DFT results

[harmonic transition-state theory on r2SCAN+rVV10//rev-vdW-DF2] decomposition CCCCC* → CCC* + C2* on θ-CuAl2(101) with Al/Cu termination (remark: the same calculation in rev-vdW-DF2 missed its lab check on barriers; the surface itself rearranges): log10 k_fwd (s⁻¹) at 200 °C = -3.6, log10 k_fwd (s⁻¹) at 300 °C = -0.7, log10 k_fwd (s⁻¹) at 400 °C = 1.4, log10 of the reverse rate constant in s⁻¹ at 300 °C, per site at unit coverages = 1.6
[harmonic transition-state theory on r2SCAN+rVV10//rev-vdW-DF2] dissociation of adsorbed Mo((CH3)3CN)2(N(CH3)2)2 into Mo((CH3)3CN)2(N(CH3)2) and N(CH3)2, both adsorbed, on molybdenum (110) precovered by 14.3 Al atoms per square nanometre, slab area 1.75 × 10⁻¹⁴ cm² per cell (remark: the same calculation in rev-vdW-DF2 missed its lab check on clean surfaces' barriers; may be too fast, as any rise to the separated fragments isn't counted): log10 k_fwd (s⁻¹) at 200 °C = 11.0, log10 k_fwd (s⁻¹) at 300 °C = 11.3, log10 k_fwd (s⁻¹) at 400 °C = 11.5, log10 of the probability of reaction per surface impingement from the gas at 300 °C = 0.0
[harmonic transition-state theory on rev-vdW-DF2] H2* dissociation to 2 H* on RhAl(110) (Al/Rh termination, 8.9 CH3/nm² precoverage), slab area 1.01 × 10⁻¹⁴ cm² per cell (remark: this method missed its lab check on clean surfaces' barriers; getting through the layer probably has a higher barrier): log10 k_fwd (s⁻¹) at 200 °C = 7.4, log10 k_fwd (s⁻¹) at 300 °C = 7.8, log10 k_fwd (s⁻¹) at 400 °C = 8.1, log10 of the reverse rate constant in s⁻¹ at 300 °C, per site at unit coverages = 10.0, log10 of the reactive sticking coefficient at 300 °C, neglecting site blocking by the layer = -3.9
[harmonic transition-state theory on r2SCAN+rVV10//rev-vdW-DF2] reaction Ru(Me-amd)2(CO)2* → Ru(Me-amd)2(CO)* + CO* on Ru(0001) precovered with 5.7 CO per nm², 1.59 nm² cell, Me-amd: N,N'-dimethylacetamidinate (remark: the same calculation in rev-vdW-DF2 missed its lab check on clean surfaces' barriers; may be too fast, as any rise to the separated fragments isn't counted): log10 k_fwd (s⁻¹) at 200 °C = 9.5, log10 k_fwd (s⁻¹) at 300 °C = 10.2, log10 k_fwd (s⁻¹) at 400 °C = 10.8, log10 of the reactive sticking coefficient at 300 °C, neglecting site blocking by the layer = 0.0
[harmonic transition-state theory on r2SCAN+rVV10//rev-vdW-DF2] the reaction Ni(iPr-amd)2* → Ni(CH3CH(CH3)NC(CH3)NC(CH3)CH3)(iPr-amd)* + H* on Al-terminated Ni2Al3(10-11), iPr-amd: N,N'-diisopropylacetamidinate (remark: the same calculation in rev-vdW-DF2 missed its lab check on barriers; the barrier may be far too high, as the path may not begin at the reactant's lowest pose): log10 k_fwd (s⁻¹) at 200 °C = -2.5, log10 k_fwd (s⁻¹) at 300 °C = 0.3, log10 k_fwd (s⁻¹) at 400 °C = 2.2, log10 of the reverse rate constant in s⁻¹ at 300 °C, per site at unit coverages = -2.6, log10 of the probability of reaction per surface impingement from the gas at 300 °C = 0.0
[harmonic transition-state theory on optB88-vdW//rev-vdW-DF2] decomposition of surface-bound Rh(cyclo-C(CH2)CHCHCHCH) to adsorbed Rh and adsorbed cyclo-C(CH2)CHCHCHCH on rhodium (211) (remark: the same calculation in rev-vdW-DF2 missed its lab check on barriers; an adsorbate's ring lies on the surface, and has nearly left its metal): log10 k_fwd (s⁻¹) at 200 °C = 7.8, log10 k_fwd (s⁻¹) at 300 °C = 8.7, log10 k_fwd (s⁻¹) at 400 °C = 9.3
[harmonic transition-state theory on optB88-vdW//rev-vdW-DF2] splitting of surface-bound SiF3CH3 into surface-bound SiF2CH3 and one fluorine adatom on the molybdenum/silicon-terminated (110) face of tetragonal MoSi2 (remark: the same calculation in rev-vdW-DF2 missed its lab check on barriers; DFT didn't follow the whole path): log10 k_fwd (s⁻¹) at 200 °C = 5.4, log10 k_fwd (s⁻¹) at 300 °C = 6.6, log10 k_fwd (s⁻¹) at 400 °C = 7.5, log10 of the reverse rate constant in s⁻¹ at 300 °C, per site at unit coverages = 6.1, log10 of the probability of reaction per surface impingement from the gas at 300 °C = -5.2
[harmonic transition-state theory on RPBE//rev-vdW-DF2] Ir(CH2CHCH2)(CO)3* → Ir(CH2CHCH2)(CO)2* + CO* on Ir(211) precovered with 7.7 O atoms/nm², slab area 1.82 × 10⁻¹⁴ cm² per cell (remark: an adsorbed state may be short-lived; it may split as it lands; may be too fast, as any rise to the separated fragments isn't counted; the reactant is unbound in this method, so this means little): log10 k_fwd (s⁻¹) at 200 °C = 8.1, log10 k_fwd (s⁻¹) at 300 °C = 8.9, log10 k_fwd (s⁻¹) at 400 °C = 9.5
[harmonic transition-state theory on optB88-vdW//rev-vdW-DF2] reaction Ni(iPr-dad)2* → Ni(iPr-dad)* + iPr-dad* on Ni/Si-terminated NiSi(010) (axes b < a < c), iPr-dad: 1,4-diisopropyl-1,4-diazabutadiene (remark: the same calculation in rev-vdW-DF2 missed its lab check on barriers; the surface itself rearranges; the barrier may be far too high, as the path may not begin at the reactant's lowest pose; the saddle is mainly another motion than the bond's breaking): log10 k_fwd (s⁻¹) at 200 °C = 6.0, log10 k_fwd (s⁻¹) at 300 °C = 7.3, log10 k_fwd (s⁻¹) at 400 °C = 8.3, log10 of the reverse rate constant in s⁻¹ at 300 °C, per site at unit coverages = -15.0, log10 of the probability of reaction per surface impingement from the gas at 300 °C = 0.0
[harmonic transition-state theory on r2SCAN+rVV10//rev-vdW-DF2] the reaction H2* → 2 H* on Si-terminated TaSi2(10-12) precovered with 11.8 Si per nm², 1.53 nm² cell (remark: the same calculation in rev-vdW-DF2 missed its lab check on clean surfaces' barriers): log10 k_fwd (s⁻¹) at 200 °C = 5.6, log10 k_fwd (s⁻¹) at 300 °C = 6.4, log10 k_fwd (s⁻¹) at 400 °C = 6.9, log10 of the reverse rate constant in s⁻¹ at 300 °C, per site at unit coverages = -2.2, log10 of the probability of reaction per surface impingement from the gas at 300 °C = -5.6
[harmonic transition-state theory on optB88-vdW//rev-vdW-DF2] the reaction SiCl4* → SiCl3* + Cl* on Si-terminated MnP-type RhSi(011) (axes b < a < c) precovered with 3.8 PF3 per nm², 1.58 nm² cell (remark: the same calculation in rev-vdW-DF2 missed its lab check on clean surfaces' barriers; may be too fast, as any rise to the separated fragments isn't counted): log10 k_fwd (s⁻¹) at 200 °C = -2.2, log10 k_fwd (s⁻¹) at 300 °C = 0.3, log10 k_fwd (s⁻¹) at 400 °C = 2.0, log10 of the reactive sticking coefficient at 300 °C, neglecting site blocking by the layer = -10.6
[harmonic transition-state theory on RPBE//rev-vdW-DF2] CH3NC(a) → CH2NC(a) + H(a) on RuAl(110)-Al/Ru: log10 k_fwd (s⁻¹) at 200 °C = 1.4, log10 k_fwd (s⁻¹) at 300 °C = 3.2, log10 k_fwd (s⁻¹) at 400 °C = 4.5, log10 of the reverse rate constant in s⁻¹ at 300 °C, per site at unit coverages = 4.7
[harmonic transition-state theory on RPBE//rev-vdW-DF2] the reaction CCC* → C2* + C* on Al-terminated D023-ZrAl3(110) (remark: the surface itself rearranges): log10 k_fwd (s⁻¹) at 200 °C = -10.4, log10 k_fwd (s⁻¹) at 300 °C = -6.2, log10 k_fwd (s⁻¹) at 400 °C = -3.3, log10 of the reverse rate constant in s⁻¹ at 300 °C, per site at unit coverages = 5.9
[harmonic transition-state theory on optB88-vdW//rev-vdW-DF2] the reaction Ti(N(CH3)2)2Cl2* → Ti(N(CH3)2)2Cl* + Cl* on Si-terminated C54-TiSi2(111) precovered with 7.3 CH3 per nm², 1.36 nm² cell (remark: the same calculation in rev-vdW-DF2 missed its lab check on clean surfaces' barriers; the surface itself rearranges; the layer rearranges into a lower form than its reference; an adsorbed state may be short-lived; the layer has a lower arrangement that the search missed; counts from the reactant's rearranged layer; the top may be too high, as its layer is in a higher form than the reactant's; may include a further rebuilding of the surface; may be too fast, as any rise to the separated fragments isn't counted): log10 k_fwd (s⁻¹) at 200 °C = -2.9, log10 k_fwd (s⁻¹) at 300 °C = -0.5, log10 k_fwd (s⁻¹) at 400 °C = 1.3
[harmonic transition-state theory on RPBE//rev-vdW-DF2] SiH2Cl2* → SiHCl2* + H* step on Ni-terminated δ-Ni2Si(100), indexed with b < a < c, at an Cl precoverage of 5.7 nm⁻², slab area 1.05 × 10⁻¹⁴ cm² per cell (remark: the layer rearranges into a higher form than its reference, and a lower one may exist): log10 k_fwd (s⁻¹) at 200 °C = 9.8, log10 k_fwd (s⁻¹) at 300 °C = 10.4, log10 k_fwd (s⁻¹) at 400 °C = 10.8, log10 of the reverse rate constant in s⁻¹ at 300 °C, per site at unit coverages = 9.3
[harmonic transition-state theory on optB88-vdW//rev-vdW-DF2] the reaction SiClF* → SiF* + Cl* on Si-terminated HfSi(210) (axes b < c < a) (remark: the same calculation in rev-vdW-DF2 missed its lab check on barriers): log10 k_fwd (s⁻¹) at 200 °C = 11.1, log10 k_fwd (s⁻¹) at 300 °C = 11.4, log10 k_fwd (s⁻¹) at 400 °C = 11.6, log10 of the reverse rate constant in s⁻¹ at 300 °C, per site at unit coverages = 9.7
[harmonic transition-state theory on rev-vdW-DF2] elementary step AlCl3* → AlCl2* + Cl* on the Al/Ni-terminated NiAl(110) surface precovered by 1.2 iPr-dad nm⁻², 1.64 nm² cell, iPr-dad: 1,4-diisopropyl-1,4-diazabutadiene (remark: this method missed its lab check on clean surfaces' barriers; may be too fast, as any rise to the separated fragments isn't counted): log10 k_fwd (s⁻¹) at 200 °C = 9.6, log10 k_fwd (s⁻¹) at 300 °C = 10.2, log10 k_fwd (s⁻¹) at 400 °C = 10.6, log10 of the reactive sticking coefficient at 300 °C, neglecting site blocking by the layer = 0.0
[harmonic transition-state theory on r2SCAN+rVV10//rev-vdW-DF2] CoH(PF3)4(ads) → Co(PF3)4(ads) + H(ads) on CoSi2(111) (Si termination, Co precoverage 6.1 nm⁻²), slab area 1.49 × 10⁻¹⁴ cm² per cell (remark: the same calculation in rev-vdW-DF2 missed its lab check on clean surfaces' barriers; may include the slab's own magnetism; an adsorbed state may be short-lived; the barrier may be far too high, as the path may not begin at the reactant's lowest pose; the program warned about an electronic state; only an estimate, as no saddle converged; may be too fast, as any rise to the separated fragments isn't counted): log10 k_fwd (s⁻¹) at 200 °C = 9.7, log10 k_fwd (s⁻¹) at 300 °C = 10.0, log10 k_fwd (s⁻¹) at 400 °C = 10.1
[harmonic transition-state theory on r2SCAN+rVV10//rev-vdW-DF2] Hf(HBr)(NH2)Br3* dissociation into Hf(NH2)Br3* and HBr* on the Hf/N-terminated HfN(100) surface (remark: the same calculation in rev-vdW-DF2 missed its lab check on barriers; freeing the products takes more than this barrier; a reactant or product has no intact minimum): log10 k_fwd (s⁻¹) at 200 °C = 9.8, log10 k_fwd (s⁻¹) at 300 °C = 10.2, log10 k_fwd (s⁻¹) at 400 °C = 10.5
[harmonic transition-state theory on optB88-vdW//rev-vdW-DF2] dissociation of adsorbed Pt(cod) into adsorbed Pt and adsorbed cod on platinum(111), cod: 1,5-cyclooctadiene (remark: the same calculation in rev-vdW-DF2 missed its lab check on barriers; a much lower path may exist; DFT didn't follow the whole path): log10 k_fwd (s⁻¹) at 200 °C = -10.9, log10 k_fwd (s⁻¹) at 300 °C = -7.0, log10 k_fwd (s⁻¹) at 400 °C = -4.2, log10 of the reverse rate constant in s⁻¹ at 300 °C, per site at unit coverages = 3.9
[harmonic transition-state theory on rev-vdW-DF2] the reaction SiCl4* → SiCl3* + Cl* on Si-terminated Mo3Si(110) precovered with 5.9 Si per nm², 1.35 nm² cell (remark: this method missed its lab check on clean surfaces' barriers): log10 k_fwd (s⁻¹) at 200 °C = 0.6, log10 k_fwd (s⁻¹) at 300 °C = 2.6, log10 k_fwd (s⁻¹) at 400 °C = 4.1, log10 of the reverse rate constant in s⁻¹ at 300 °C, per site at unit coverages = 2.2, log10 of the probability of reaction per surface impingement from the gas at 300 °C = -9.8